antipolar orthorhombic (Pbca) HfO2 with Cr on 12.5% of the cation sites and compensating vacancies on 3.12% of the O sites (stress-free, one quasi-random Hf28Cr4O62 cell) was studied in GGA-PBEsol (remark: not checked against measurements), where its energy relative to the polar orthorhombic Pca2_1 phase equals -9.2 meV per formula unit.
CH3NH* dissociation into CH3* and NH* on the Al/Ru-terminated RuAl(110) surface was studied in harmonic transition-state theory on rev-vdW-DF2 (remark: this method missed its lab check on barriers), where its log10 k_fwd (s⁻¹) at 200 °C equals 0.2, its log10 k_fwd (s⁻¹) at 300 °C equals 2.5, its log10 k_fwd (s⁻¹) at 400 °C equals 4.1 and its log10 of the reverse rate coefficient in s⁻¹ per surface site at 300 °C, for unit coverages of the reacting species equals -3.6.
the surface reaction MoOF4_ads → MoOF3_ads + F_ads on Mo(110) with 10.7 × 10¹⁴ cm⁻² of preadsorbed CO (cell cross-section 1.12 nm^2) was studied in harmonic transition-state theory on r2SCAN+rVV10//rev-vdW-DF2 (remark: the same calculation in rev-vdW-DF2 missed its lab check on clean surfaces' barriers; any barrier to entering the layer is left out; may be too fast, as any rise to the separated fragments isn't counted), where its log10 γ (reaction probability per gas-phase collision with the surface, no blocking by the layer, 300 °C) equals 0.0.
Ti36Al24O40 (amorphous) (quenched from the melt) was studied in GGA-PBEsol (remark: its elements have begun to separate, so it may depend on the cell's size; not fully relaxed; a learned potential made the glass), where its D(EF) equals 0.50 states/(eV atom).
The band of the rock of CH3 bonded to C (the 3rd highest in wavenumber of 3 such; 4 modes per cell) at the reacting site before the step ZnEt* → Zn* + Et* (earlier: ZnEt2 dissociates at its bond to Et) on adsorbate-free Ir(111) (supercell cross-section 1.0 nm²) was studied in GGA-PBEsol (remark: such values missed their lab check in r2SCAN+rVV10), where its intensity-weighted band centre (harmonic) equals 898 cm^-1.
(100) cleavage with Ta replacing Cu atoms at the fracture plane in cubic copper (Cu) (space group Fm-3m, No. 225) (1 Ta per 4 primitive in-plane unit cells (planar density 3.92 × 10¹⁴ cm⁻²), electrically neutral cell, fracture plane between layers initially 1.79 Å apart) was studied in PBEsol on rescaled r2SCAN geometries (remark: the same calculation in r2SCAN missed its lab check), where its change in relaxed ideal work of fracture per Ta atom (energy at the new surface minus that in the bulk, negative if embrittling) equals 0.53 eV and its change in relaxed work of separation ΔW_sep/W_sep,0 relative to the pure crystal equals 9.1 %.
the aqueous cleavage of the Ge-O bond of Ge(OH)-OGeOH (a cluster model of GeO) by acid hydrolysis with H3O⁺ (3 further explicit waters, etchant at 1 mol/L, associative path) was studied in ωB97M-V/C-PCM//B3LYP-D4 (remark: this method missed its lab check; in ωB97M-V/SMD it lies below a neighboring minimum, so is no barrier from that side), where its Gibbs free energy of TS3 (Ge-O bond formation) relative to the separated reactants at 25 °C equals 17.1 kJ/mol and its G_rel of the 4th TS (Ge–O bond-breaking step, 25 °C, separated reactants as reference) equals 8.8 kJ/mol.
Sc on Hf's site next to Ta on Hf's site in HfZrO4 (space group Pc) (polar orthorhombic phase, Hf and Zr in alternate (001) planes, charge +1, spin 1/2, about C1 symmetry, nucleus: Sc with 7 O at 2.11 to 2.42 Å, part of the defect, 2.16 Å from the atom with the most spin) was studied in DD-PBE0 on HSE06 geometries, where its Voronoi atomic spin population ρ equals -0.010 electrons.
An interstitial Pt atom (Pt_i) in θ-aluminum oxide (in the lowest-lying minimum on its diffusion path) was studied in HSE (remark: a rival form or path lies close; not checked against measurements), where its lowest principal value of the elastic dipole tensor for q = +2, EF = E_VBM (positive = expansive) equals 26.6 eV, its middle eigenvalue of the elastic dipole tensor, charge state +2, EF at the valence band maximum (positive for lattice expansion) equals 32.4 eV and its P_max(q = +2, EF = E_VBM), largest eigenvalue of the elastic dipole tensor (positive = expansion) equals 35.1 eV.
A Mg–Ca defect pair (Mg_Ga–Ca_Ga) in monoclinic gallium(III) oxide (energetically preferred configuration in each charge state) was studied in DD-r2SCAN (remark: the pair may not be bound; not checked against measurements), where its lowest principal value of the elastic dipole tensor for q = -2, EF = E_VBM (positive = expansive) equals 16.3 eV, its middle eigenvalue of the elastic dipole tensor, charge state -2, EF at the valence band maximum (positive for lattice expansion) equals 19.4 eV and its P_max(q = -2, EF = E_VBM), largest eigenvalue of the elastic dipole tensor (positive = expansion) equals 24.6 eV.
Within HSE, N_O near the SiO2/Al0.25Ga0.75N polar-face interfaces (Al0.25Ga0.75N(0001) metal face/a-SiO2 interface 1, 1.1 Å into the SiO2, mixed site with 1 Al and 1 Si bonds) (remark: one site in one model) is found to have a spin-only total magnetic moment of the supercell, charge state +1 of 0.00 μB, a minimum bond length at the N atom (N–O bond), charge state +1 of 1.468 Å and an IAO charge of the N atom, charge state +1 of -0.58 e.
Within r²SCAN, cubic zirconium nitride (ZrN) (space group Fm-3m, No. 225) (uniaxial tension along [111] superimposed on a constant hydrostatic tensile stress of 2 GPa, other stress components relaxed, stress and strain relative to the hydrostatic state) (remark: not checked against measurements; in r2SCAN an instability sets in before the peak) is found to have an ideal strength in tension (first peak of the true stress vs. strain curve) of 91.1 GPa and an ε_eng at peak tensile stress of 42.5 %.
TS2 for cleavage of the Si–N bond of Si(NH2)2(OH)–NHSiH3 (silicon nitride cluster model) by aqueous H3PO4 (3 further explicit waters, etchant at 1 mol/L, associative path; at this point: 2 H transfers) was studied in ωB97M-V/SMD//B3LYP-D4, where its Wiberg bond order (WBO) of the silicon–nitrogen bond to the leaving group equals 0.78, its IAO charge on the central Si atom equals 1.77 e and its IAO charge on the leaving N equals -1.18 e.
H_i in a-In-Mg-O (In:Mg = 5:1) (Δμ = 0 relative to ½H2, EF = CBM, sample 6 with 145 atoms) was studied in HSE06 (relaxed in HSE06) (remark: a learned potential made the glass; not checked against measurements), where its site-minimum formation energy, charge +1 equals -1.66 eV and its lowest formation energy over sites at charge -1, considering only hydride configurations at -1 equals 1.19 eV.
the surface reaction NiCl(ads) → Ni(ads) + Cl(ads) on Al-terminated NiAl(100) was studied in r2SCAN+rVV10//rev-vdW-DF2 (remark: this method puts whole depositions too far uphill), where its energy change of the surface reaction, each species adsorbed on its own equals 0.07 eV.
Within ωB97X-D3(BJ), the product complex of the gas-phase ligand exchange Sb(N(CH3)2)3 + BH3 → SbH(N(CH3)2)2 + BH2N(CH3)2 (singlet) is found to have a B–N distance (bond formed in the reaction) of 1.55 Å and a B–N Mayer BO (bond made in the reaction) of 0.82.